DFT results

DFT-r2SCAN predicts that L12 YPd3 (1 1 1) in Pm-3m (11.7 Å thick film) has a mean nearest-neighbor separation of 2.857 Å, a vertical distance between the film's topmost and bottommost nuclei of 9.450 Å and a shortest interatomic distance of 2.842 Å.
DFT-r2SCAN gives Y2CrMoCSi2 (0 1 0) in Cm (7.4 Å thick film) a mean nearest-neighbor separation of 2.210 Å, a vertical distance between the film's topmost and bottommost nuclei of 5.905 Å and a shortest interatomic distance of 1.827 Å.
DFT-PBEsol gives the (010) surface of CsGaCl3 in P-1 (13.3 Å film) a mean nearest-neighbor separation of 2.476 Å, a vertical distance between the film's topmost and bottommost nuclei of 11.59 Å and a shortest interatomic distance of 2.211 Å.
DFT-HSE06 gives MgHg2S3 (0 1 0) in Imm2 (6.1 Å thick film) a mean nearest-neighbor separation of 2.453 Å, a vertical distance between the film's topmost and bottommost nuclei of 4.225 Å and a shortest interatomic distance of 2.446 Å.
DFT-r2SCAN gives the (100) surface of YPtAg2 in I4/mmm (4.0 Å film) a mean nearest-neighbor separation of 2.748 Å, a vertical distance between the film's topmost and bottommost nuclei of 2.681 Å and a shortest interatomic distance of 2.683 Å.
DFT-r2SCAN gives Ti3MoCo2Si3 (0 1 0) in Amm2 (16.1 Å thick film) a mean nearest-neighbor separation of 2.405 Å, a vertical distance between the film's topmost and bottommost nuclei of 14.87 Å and a shortest interatomic distance of 2.242 Å.
r2SCAN+D3(BJ) predicts that a nanosheet of YInSe3 in P3m1 (3-layer slab) has a mean nearest-neighbor separation of 2.640 Å, a vertical height h between the lowest and highest atoms of 26.30 Å and an average interlayer distance d of 9.779 Å.
DFT-r2SCAN gives the (100) surface of CaPtGe in Imm2 (6.5 Å film) a mean nearest-neighbor separation of 2.669 Å, a vertical distance between the film's topmost and bottommost nuclei of 4.458 Å and a shortest interatomic distance of 2.448 Å.
DFT-HSE06 predicts that KZnSb (11-20) in P-6m2 (11.2 Å thick film) has a mean nearest-neighbor separation of 2.855 Å, a vertical distance between the film's topmost and bottommost nuclei of 9.546 Å and a shortest interatomic distance of 2.478 Å.
DFT-r2SCAN gives Y3NiCu2Al3 (10-10) in P-62m (18.0 Å thick film) a mean nearest-neighbor separation of 2.673 Å, a vertical distance between the film's topmost and bottommost nuclei of 16.75 Å and a shortest interatomic distance of 2.530 Å.
DFT-r2SCAN gives BaCaAu2 (1 1 0) in Fm-3m (5.3 Å thick film) a mean nearest-neighbor separation of 3.030 Å, a vertical distance between the film's topmost and bottommost nuclei of 3.568 Å and a shortest interatomic distance of 2.975 Å.
DFT-PBEsol gives MnAl2Ge (0 0 1) in Cmcm (11.8 Å thick film) a mean nearest-neighbor separation of 2.461 Å, a vertical distance between the film's topmost and bottommost nuclei of 10.36 Å and a shortest interatomic distance of 2.382 Å.
DFT-HSE06 predicts that InAl3P4 (0 1 0) in Cm (3.9 Å thick film) has a mean nearest-neighbor separation of 2.317 Å, a vertical distance between the film's topmost and bottommost nuclei of 2.713 Å and a shortest interatomic distance of 2.293 Å.
DFT-r2SCAN predicts that LaY5Bi6 (0 1 0) in C2/m (13.4 Å thick film) has a mean nearest-neighbor separation of 3.121 Å, a vertical distance between the film's topmost and bottommost nuclei of 11.71 Å and a shortest interatomic distance of 3.039 Å.
DFT-PBEsol predicts that the (001) surface of Sr2Ag in C2/m (15.0 Å film) has a mean nearest-neighbor separation of 3.093 Å, a vertical distance between the film's topmost and bottommost nuclei of 13.70 Å and a shortest interatomic distance of 2.834 Å.
DFT-r2SCAN predicts that the (100) surface of LaIrAl3 in I4mm (4.3 Å film) has a mean nearest-neighbor separation of 2.534 Å, a vertical distance between the film's topmost and bottommost nuclei of 3.466 Å and a shortest interatomic distance of 2.437 Å.
DFT-r2SCAN gives TaRh2 (1 0 0) in Cmmm (7.8 Å thick film) a mean nearest-neighbor separation of 2.615 Å, a vertical distance between the film's topmost and bottommost nuclei of 5.854 Å and a shortest interatomic distance of 2.572 Å.
DFT-HSE06 gives the (001) surface of Ba2TaN3 in C2/c (6.6 Å film) a mean nearest-neighbor separation of 2.152 Å, a vertical distance between the film's topmost and bottommost nuclei of 4.940 Å and a shortest interatomic distance of 1.870 Å.
DFT-HSE06 predicts that the (010) surface of InGa4P4As in Cm (7.9 Å film) has a mean nearest-neighbor separation of 2.368 Å, a vertical distance between the film's topmost and bottommost nuclei of 6.557 Å and a shortest interatomic distance of 2.321 Å.
DFT-r2SCAN predicts that RuRh3Co2 (11-20) in P3m1 (6.6 Å thick film) has a mean nearest-neighbor separation of 2.490 Å, a vertical distance between the film's topmost and bottommost nuclei of 5.240 Å and a shortest interatomic distance of 2.382 Å.
HSE06+D3 gives a nanosheet of CaSn2O3 in Pnma (1-layer-thick film) a mean nearest-neighbor separation of 2.119 Å, a vertical height h between the lowest and highest atoms of 4.081 Å, a lattice parameter a of 5.447 Å and a lattice parameter b of 5.743 Å.
DFT-r2SCAN gives the (100) surface of TiW8 in I4/mmm (9.5 Å film) a mean nearest-neighbor separation of 2.639 Å, a vertical distance between the film's topmost and bottommost nuclei of 7.910 Å and a shortest interatomic distance of 2.531 Å.
DFT-PBEsol predicts that LaAg5Zn7 (1 0 0) in C2 (9.1 Å thick film) has a mean nearest-neighbor separation of 2.621 Å, a vertical distance between the film's topmost and bottommost nuclei of 9.113 Å and a shortest interatomic distance of 2.533 Å.
DFT-r2SCAN gives ScHfIr2 (1 1 0) in P4/mmm (4.4 Å thick film) a mean nearest-neighbor separation of 2.692 Å, a vertical distance between the film's topmost and bottommost nuclei of 2.350 Å and a shortest interatomic distance of 2.664 Å.
DFT-r2SCAN gives MgHg4Te5 (0 1 0) in R3m (4.6 Å thick film) a mean nearest-neighbor separation of 2.751 Å, a vertical distance between the film's topmost and bottommost nuclei of 2.844 Å and a shortest interatomic distance of 2.722 Å.
DFT-r2SCAN predicts that Ti5In4Ga (1 1 0) in P4/mmm (4.1 Å thick film) has a mean nearest-neighbor separation of 2.845 Å, a vertical distance between the film's topmost and bottommost nuclei of 2.327 Å and a shortest interatomic distance of 2.733 Å.
DFT-HSE06 gives the (010) surface of BeZnTe2 in Cm (10.3 Å film) a mean nearest-neighbor separation of 2.465 Å, a vertical distance between the film's topmost and bottommost nuclei of 8.817 Å and a shortest interatomic distance of 2.366 Å.
DFT-HSE06 predicts that CaMnF6 (0 1 0) in C2/m (11.4 Å thick film) has a mean nearest-neighbor separation of 1.846 Å, a vertical distance between the film's topmost and bottommost nuclei of 11.35 Å and a shortest interatomic distance of 1.724 Å.
DFT-r2SCAN predicts that TiVCrMn (1 1 0) in P4mm (10.2 Å thick film) has a mean nearest-neighbor separation of 2.437 Å.
DFT-r2SCAN predicts that Ba2Au2Sn (0 1 0) in Immm (12.8 Å thick film) has a mean nearest-neighbor separation of 3.039 Å, a vertical distance between the film's topmost and bottommost nuclei of 12.51 Å and a shortest interatomic distance of 2.809 Å.
DFT-r2SCAN predicts that orthorhombic barium metagermanate (1 0 0) (6.8 Å thick film) has a mean nearest-neighbor separation of 1.907 Å, a vertical distance between the film's topmost and bottommost nuclei of 4.585 Å and a shortest interatomic distance of 1.695 Å.
DFT-r2SCAN gives Ni3Au2CuSn6 (11-20) in P-31m (3.5 Å thick film) a mean nearest-neighbor separation of 2.577 Å, a vertical distance between the film's topmost and bottommost nuclei of 3.009 Å and a shortest interatomic distance of 2.547 Å.